Calculated properties

crystal  case  functional  remark  (0/-1) charge transition level above the VBM of 4H-SiC [eV]
a C vacancy with added H near the interface of nitrided SiO2 on the polar faces of 4H-SiC  3.8 Å into the 4H-SiC from interface 1, the Si face, (0001), of 4H-SiC against nitrided SiO2  HISS  one site in one model; the passivant doesn't stay bonded at the defect; the defect moves or rebonds away from this site; the same calculation in HSE06 missed its lab check  2.73